First-principles data

Formula, Space group, System, Theory, Remark, Result
hexagonal Ag₂V₃S₆Se, "P6̄2m, No. 189", -, SevenNet-0 (machine-learned potential), -, wavenumber of the lowest-lying optical phonon at the Brillouin zone centre (negative if imaginary) -95.46 cm-1
ZrCoPt2, I4/mmm, "(100) surface, 3.9 Å film", AM05, -, work function 3.99 eV
Sr4Mg3, Cmmm, "In substituting for Mg, 1 in 12", HSE06, -, density of states within about 0.4 eV of the Fermi energy 0.857 states/eV per atom
Zr6CrN7, R-3m, "neutral Zr vacancy (site 2 of 3), 42-atom cell", HSE06, -, density of states within about 0.4 eV of the Fermi energy 0.221 states/eV per atom; spin polarisation near the Fermi level -11.16 %; max. atomic spin moment m_s 2.519 μ_B
tetragonal Ba₂Au₃Sn₄Ge, "P4̄m2, No. 115", -, LDA, -, density of states within about 0.4 eV of the Fermi energy 0.383 states/eV per atom
tetragonal Y₂Zn₂Al, "P4/mbm, No. 127", "(100) slab, thickness t = 6.9 Å", r2SCAN, -, average nearest-neighbor distance ⟨d_NN⟩ 2.737 angstrom; distance between the top and bottom atomic planes of the slab 5.583 angstrom; minimum nearest-neighbour distance 2.550 angstrom
monoclinic Na₄AgCl₅, "C2/m, No. 12", "point defect Se_Cl (site 2 of 3), substituted fraction x = 1/15", HSE06, -, lattice parameter a 6.992 angstrom; unit cell dimension b 3.971 angstrom; c-axis length 16.56 angstrom; average distance from the dopant site to its 6 nearest neighbors 2.959 angstrom; volume change per atom 1.735 %
V5Tl, Cmmm, -, HISS+SOC, -, density of states within about 0.4 eV of the Fermi energy 0.474 states/eV per atom
tetragonal magnesium cyanamide, "I4̄2d, No. 122", "point defect B_C, substituted fraction x = 1/8", r2SCAN, -, ΔE_sub 0.99 eV
orthorhombic Ge₅Si₇, "Pmm2, No. 25", -, r2SCAN, doubtful, direction-averaged optical dielectric constant 12.88; n_∞ (orientational average) 3.589
tetragonal KNaNbOF₅, "P4/nmm, No. 129", "neutral point defect V_Na, 36-atom supercell", r2SCAN, -, total spin magnetic moment of the cell 1 μ_B; max. atomic spin moment m_s 0.283 μ_B
tetragonal Ta₄Ru₃Al, "P4/mmm, No. 123", -, v2-sregTM, -, density of states within about 0.2 eV of the Fermi energy 0.875 states/eV per atom